Calculated properties

1. gas-phase dissociative electron attachment e⁻ + Fe(dmbd)(CO)3 → Fe(dmbd)(CO)2⁻ + CO, dmbd: 2,3-dimethylbutadiene: ωB97M-V//ωB97X-D3(BJ) (remark: not checked against measurements; the double hybrid and the other functionals disagree) thermochemical threshold at 0 K 0.17 eV
2. gas-phase ion-pair formation e⁻ + InMe3(SMe2) → InMe2(SMe2)⁺ + CH3⁻ + e⁻: CCSD(T)//ωB97X-D3(BJ) (remark: not checked against measurements) thermochemical threshold at 0 K 7.83 eV
3. gas-phase dissociative ionization e⁻ + Co(CO)(NO)(py) → Co(CO)(py)⁺ + NO + 2 e⁻, py: pyridine: B2GP-PLYP-D3(BJ)//ωB97X-D3(BJ) (remark: not checked against measurements; the double hybrid and the other functionals disagree) thermochemical threshold at 0 K 6.33 eV
4. the gas-phase dissociative ionization e⁻ + Cu(nacnac)(PF3) → Cu(nacnac) + PF3⁺ + 2 e⁻, nacnac: N,N'-dimethyl-2,4-pentanediiminato: B2GP-PLYP-D3(BJ)//ωB97X-D3(BJ) (remark: not checked against measurements) thermochemical threshold at 0 K 12.70 eV
5. the gas-phase ion-pair formation e⁻ + PhNMe2 → Ph⁻ + NMe2⁺ (rearranged) + e⁻, parent molecule: N,N-dimethylaniline: CCSD(T)//ωB97X-D3(BJ) (remark: not checked against measurements) thermochemical threshold at 0 K 8.62 eV
6. gas-phase dissociative ionization e⁻ + RuH(hfac)(CO)2 → RuH(CO)2⁺ + hfac + 2 e⁻, hfac: hexafluoroacetylacetonato: PBE0-D3(BJ)//ωB97X-D3(BJ) (remark: not checked against measurements) thermochemical threshold at 0 K 12.16 eV
7. gas-phase dissociative ionization e⁻ + Ir(acac) → Ir⁺ + acac + 2 e⁻, acac: acetylacetonato: CCSD(T)//ωB97X-D3(BJ) (remark: not checked against measurements; a large triples correction; includes a large, rough spin-orbit shift; a ground state's spin is unsure) thermochemical threshold at 0 K 11.97 eV
8. the gas-phase dissociative ionization e⁻ + Ni(allyl)(hfac) → Ni(hfac)⁺ + allyl + 2 e⁻, hfac: hexafluoroacetylacetonato: r²SCAN-D4//ωB97X-D3(BJ) (remark: not checked against measurements) thermochemical threshold at 0 K 11.09 eV
9. gas-phase dissociative ionization e⁻ + Hf(NMe2)2(OEt) → Hf(NMe2)(OEt) + NMe2⁺ (rearranged) + 2 e⁻: B2GP-PLYP-D3(BJ)//ωB97X-D3(BJ) (remark: not checked against measurements) thermochemical threshold at 0 K 9.48 eV
10. gas-phase dissociative electron attachment e⁻ + AsMe2(NiPr2) → AsMe2⁻ + NiPr2: r²SCAN-D4//ωB97X-D3(BJ) (remark: not checked against measurements) thermochemical threshold at 0 K 1.49 eV
11. gas-phase dissociative electron attachment e⁻ + InCl2(iPr-amd) → InCl(iPr-amd) + Cl⁻, iPr-amd: N,N'-diisopropylacetamidinato: B2GP-PLYP-D3(BJ)//ωB97X-D3(BJ) (remark: not checked against measurements) thermochemical threshold at 0 K 0.55 eV
12. gas-phase dissociative ionization e⁻ + Ge(OMe)4 → Ge(OMe)3 + OCH3⁺ (rearranged) + 2 e⁻: CCSD(T)//ωB97X-D3(BJ) (remark: not checked against measurements) thermochemical threshold at 0 K 11.21 eV